## SnGe4Si (P3m1, no. 156)
PBEsol results
electronic density of states near the Fermi level (within about 0.4 eV): 0.086 states/eV per atom

## VSiC2 (P3m1, no. 156)
LDA results
electronic density of states near the Fermi level (within about 0.4 eV): 0.550 states/eV per atom
spin polarisation in the vicinity of the Fermi level: 8.31 %
largest on-site spin moment: 0.430 μ_B

## MoGeSi (I4mm)
PW91 results
electronic density of states near the Fermi level (within about 0.4 eV): 0.194 states/eV per atom

## ordered Mo0.25W0.75Te2 (Pm, no. 6), bromine substitutional on tellurium (site 7 of 8), x_Br = 6.25%
r2SCAN+D3(BJ) results
electronic density of states near the Fermi level (within about 0.4 eV): 0.245 states/eV per atom

## Ta2Mo2S5Te3 (Cm), Br substituting for S (site 3 of 5), 1 in 10
r2SCAN+SOC results
remark: doubtful
electronic density of states near the Fermi level (within about 0.4 eV): 0.342 states/eV per atom

## tantalum molybdenum nitride (TaMoN) (P4/nmm, no. 129), tungsten substitutional on tantalum, x_W = 25%
revPBE results
electronic density of states near the Fermi level (within about 0.4 eV): 0.319 states/eV per atom

## ordered Zr0.75Ti0.25C (Pm-3m, no. 221)
r2SCAN+rVV10 results
electronic density of states near the Fermi level (within about 0.4 eV): 0.140 states/eV per atom

## Ge5Sn (P2/m, no. 10)
PBEsol results
electronic density of states near the Fermi level (within about 0.4 eV): 0.076 states/eV per atom

## Ta2Mo2Se5S3, sheet
PBE results
electronic density of states near the Fermi level (within about 0.4 eV): 0.471 states/eV per atom

## TaNbVN3 (P-6)
PBE results
remark: doubtful
electronic density of states near the Fermi level (within about 0.4 eV): 0.216 states/eV per atom

## ordered W0.875Mo0.125 (P-4m2, no. 115)
RPBE results
electronic density of states near the Fermi level (within about 0.4 eV): 0.451 states/eV per atom

## TiReSi (P31m), V substituting for Re, 1 in 9
r2SCAN results
electronic density of states near the Fermi level (within about 0.4 eV): 0.392 states/eV per atom

## intermetallic Ru2CoNiAl4 (R-3m, no. 166), molybdenum substitutional on ruthenium, sublattice concentration 1/8
PW91 results
electronic density of states near the Fermi level (within about 0.4 eV): 0.381 states/eV per atom

## WMoSe2Te2 (Pm, no. 6)
rev-vdW-DF2 results
remark: doubtful: the average over energy may be far from the value at the Fermi level itself, and can even change the other way
electronic density of states near the Fermi level (within about 0.4 eV): 0.306 states/eV per atom

## cadmium palladium silicide (CdPd7Si4) (Cm, no. 8), two widely spaced dopants
rVV10 results
remark: doubtful: the cells may differ in a second way, such as a distortion that only some of them made, so their differences needn't come from the stated change
electronic density of states near the Fermi level (within about 0.4 eV): 0.318 states/eV per atom

## hafnium zirconium niobium oxide (HfZrNb2O8) (Pm, no. 6), neutral missing oxygen atom (next to 2 Hf, 1 Nb and 1 Zr), periodic cell with 24 atoms
PBEsol results
electronic density of states near the Fermi level (within about 0.4 eV): 0.419 states/eV per atom